DFT results

When a (11-20) slab of Pb3Mg2S3Se2 in R3m, rhombohedral (d_slab = 4.0 Å) is calculated with DFT-PBEsol, the electron affinity is 2.92 eV.